First-principles data

## TiVO<sub>3</sub> [P1]
hybrid DFT (HSE06) results
remark: not the ground state
DOS within ~0.4 eV of E<sub>F</sub>: 0.023 states/eV per atom
spin polarization P close to the Fermi level: -21.36 %
largest local spin magnetic moment μ<sub>spin</sub>: 1.934 Bohr magnetons

## SrMg2InGe [I4mm], neutral Sr vacancy, 25-atom cell
HISS results
DOS within ~0.4 eV of E<sub>F</sub>: 0.218 states/eV per atom

## Ti<sub>2</sub>AlC MAX phase
MN15-L results
DOS within ~0.4 eV of E<sub>F</sub>: 0.350 states/eV per atom

## CaRhZn [C2/m], Cd substituting for Zn, 1 in 12
vdW-DF3-opt1 results
DOS within ~0.4 eV of E<sub>F</sub>: 0.568 states/eV per atom

## HfTaAg [P4/nmm]
DFT (r2SCAN) results
DOS within ~0.4 eV of E<sub>F</sub>: 0.779 states/eV per atom

## dihafnium sulfide [P6<sub>3</sub>/mmc], manganese substitutional on hafnium, 1 in 16
optPBE-vdW results
DOS within ~0.4 eV of E<sub>F</sub>: 0.619 states/eV per atom
net spin magnetization integrated over the cell: 0.084 Bohr magnetons
largest local spin magnetic moment μ<sub>spin</sub>: 0.213 Bohr magnetons

## NbVMn<sub>2</sub> [P4/mmm], magnesium substitutional on manganese, 6.25% Mg
hybrid DFT (HSE06) results
DOS within ~0.4 eV of E<sub>F</sub>: 0.300 states/eV per atom

## CaLa<sub>6</sub>Te<sub>8</sub> [I4/mmm], neutral calcium antisite on the lanthanum site, 30-atom cell
DFT-PBEsol results
remark: doubtful
DOS within ~0.4 eV of E<sub>F</sub>: 0.436 states/eV per atom

## La2Ir3PtSn4 [P-4m2], neutral Pt interstitial, 30-atom cell
MS-PBEl results
DOS within ~0.4 eV of E<sub>F</sub>: 0.604 states/eV per atom

## ZrMoSe<sub>3</sub>Te [P3m1], sulfur substitutional on selenium (site 3 of 3), 1 in 12
DFT (LDA) results
DOS within ~0.4 eV of E<sub>F</sub>: 0.443 states/eV per atom

## TiNi<sub>2</sub>Al<sub>5</sub> [I4/mmm]
AM05 results
DOS within ~0.4 eV of E<sub>F</sub>: 0.327 states/eV per atom

## famatinite-type Cu<sub>3</sub>AsSe<sub>4</sub>, sulfur substitutional on selenium, 1 in 16
optB88-vdW results
DOS within ~0.4 eV of E<sub>F</sub>: 0.399 states/eV per atom